{"formula": "orthorhombic Pb2SnS3", "sg": "Amm2", "case": "uniaxial strain ∥ [001]: -1.5%, transverse dimensions constant", "xc": "r2SCAN+rVV10", "hole mass (harmonic mean over directions) [m_e]": 0.225, "energy relative to the unstrained cell [meV/atom]": 1.207, "uniaxial stress, positive in tension [GPa]": -0.986}
{"formula": "rhombohedral CSe2", "sg": "R-3m", "xc": "rVV10", "hole mass (harmonic mean over directions) [m_e]": 0.638, "elastic constant C11 [GPa]": 12.83, "elastic constant C12 [GPa]": 9.52, "elastic constant C13 [GPa]": 1.50, "elastic constant C33 [GPa]": 34.65}
{"formula": "hexagonal Xe", "sg": "P6_3/mmc", "xc": "r2SCAN+rVV10", "hole mass (harmonic mean over directions) [m_e]": 1.465}
{"formula": "orthorhombic GaOBr", "sg": "Pmmn", "xc": "rVV10", "remark": "doubtful", "hole mass (harmonic mean over directions) [m_e]": 1.276}
{"formula": "triclinic C10H8Br2F2N2Pd", "sg": "P-1", "case": "under 1 GPa", "xc": "r2SCAN+rVV10", "remark": "doubtful", "hole mass (harmonic mean over directions) [m_e]": 2.497}
{"formula": "trigonal ScTlS2O8", "sg": "P-3m1", "xc": "BLYP", "remark": "doubtful", "hole mass (harmonic mean over directions) [m_e]": 2.463}
{"formula": "tetragonal BeCd3S4", "sg": "I-42m", "case": "+2% axial strain in the [110] direction", "xc": "AM05", "hole mass (harmonic mean over directions) [m_e]": 0.397}
{"formula": "rhombohedral MgCd2Zn4Te7", "sg": "R3m", "xc": "PBEsol", "hole mass (harmonic mean over directions) [m_e]": 0.232}
{"formula": "cubic CrAlF6", "sg": "Fm-3m", "xc": "r2SCAN", "remark": "doubtful", "hole mass (harmonic mean over directions) [m_e]": 4.205}
{"formula": "hexagonal Li2Ba2AsBi", "sg": "P-6m2", "case": "fixed Li2Ba2SbBi cell", "xc": "r2SCAN", "hole mass (harmonic mean over directions) [m_e]": 0.270}
{"formula": "B1 AlN", "case": "+0.75% axial strain in the [001] direction", "xc": "MN12-L", "hole mass (harmonic mean over directions) [m_e]": 0.681}
{"formula": "SnH3BCl5NSi", "sg": "P21/m", "xc": "r2SCAN+D3(BJ)", "hole mass (harmonic mean over directions) [m_e]": 3.150}
{"formula": "Mg4SSe2Te", "sg": "Ama2", "xc": "r2SCAN", "hole mass (harmonic mean over directions) [m_e]": 0.543, "median energy of the optical transitions [eV]": 6.577, "energy relative to the I-42m order [meV/atom]": 13.79}
{"formula": "Na2PtS2", "sg": "Immm", "case": "+1.6% uniaxial strain along [010]", "xc": "PBEsol", "hole mass (harmonic mean over directions) [m_e]": 1.099, "energy relative to the unstrained cell [meV/atom]": 0.924, "uniaxial stress, positive in tension [GPa]": 1.084}
{"formula": "tetragonal ordered Hg0.2Cd0.8S", "sg": "I-4", "xc": "optB88-vdW", "hole mass (harmonic mean over directions) [m_e]": 0.225}
{"formula": "cubic RbCaH3", "sg": "Pm-3m", "case": "+1.6% (001) biaxial strain", "xc": "LDA", "remark": "doubtful", "hole mass (harmonic mean over directions) [m_e]": 1.498}
{"formula": "orthorhombic K2SnAs2", "sg": "Ibam", "xc": "r2SCAN", "remark": "doubtful", "hole mass (harmonic mean over directions) [m_e]": 1.389}
{"formula": "trigonal InSbSSe2", "sg": "P3m1", "case": "+1% axial strain in the [11-20] direction", "xc": "rev-vdW-DF2", "hole mass (harmonic mean over directions) [m_e]": 0.452, "median energy of the optical transitions [eV]": 2.847, "energy relative to the unstrained cell [meV/atom]": 0.434, "uniaxial stress, positive in tension [GPa]": 0.563}
{"formula": "monoclinic Sc2Sn2O7", "sg": "C2/m", "xc": "r2SCAN", "remark": "doubtful", "hole mass (harmonic mean over directions) [m_e]": 2.383}
{"formula": "orthorhombic CuSiO3", "sg": "Pmma", "case": "-2.4% (001) biaxial strain", "xc": "rev-vdW-DF2", "remark": "not the ground state; doubtful: the gap is so narrow that the bands may be inverted", "hole mass (harmonic mean over directions) [m_e]": 2.193}
{"formula": "tetragonal Rb2SCl4Br2", "sg": "I4/mmm", "xc": "r2SCAN", "hole mass (harmonic mean over directions) [m_e]": 1.484}
{"formula": "monoclinic InBiSb2S3Te3", "sg": "Cm", "case": "Cm chemical order, 100% hetero-pairs", "xc": "r2SCAN", "hole mass (harmonic mean over directions) [m_e]": 0.326}
{"formula": "rhombohedral LaInS2", "sg": "R-3m", "case": "-3% (0001) biaxial strain", "xc": "r2SCAN", "hole mass (harmonic mean over directions) [m_e]": 0.389, "energy relative to the unstrained cell [meV/atom]": 12.89, "mean in-plane stress, positive in tension [GPa]": -2.395}
{"formula": "Mg2ZnSe2Te", "sg": "Cmc21", "xc": "WC", "hole mass (harmonic mean over directions) [m_e]": 0.429}
{"formula": "orthorhombic K4AuI2Cl", "sg": "Imma", "xc": "r2SCAN", "remark": "doubtful", "hole mass (harmonic mean over directions) [m_e]": 1.985}
{"formula": "K4AuH3", "sg": "Fmmm", "xc": "r2SCAN", "remark": "doubtful", "hole mass (harmonic mean over directions) [m_e]": 1.058}
{"formula": "triclinic ordered Rb0.5K0.5HSO3", "sg": "P1", "xc": "PBEsol", "remark": "doubtful", "hole mass (harmonic mean over directions) [m_e]": 4.409}
{"formula": "C6F4I2", "sg": "P21/c", "case": "-1% biaxial strain in the (001) plane", "xc": "rVV10", "remark": "doubtful", "hole mass (harmonic mean over directions) [m_e]": 1.588}
{"formula": "triclinic C17H22B10", "sg": "P-1", "case": "under 6 GPa", "xc": "r2SCAN+D4", "remark": "doubtful", "hole mass (harmonic mean over directions) [m_e]": 2.493}
{"formula": "monoclinic IrSnTe", "sg": "P2_1/c", "xc": "mTASK", "hole mass (harmonic mean over directions) [m_e]": 0.247, "median energy of the optical transitions [eV]": 3.407}
{"formula": "triclinic C8H7BrO2", "sg": "P-1", "xc": "GAM", "remark": "doubtful", "hole mass (harmonic mean over directions) [m_e]": 3.589}
{"formula": "Cu2HgSiS2TeSe", "sg": "P1", "xc": "r2SCAN", "hole mass (harmonic mean over directions) [m_e]": 0.234}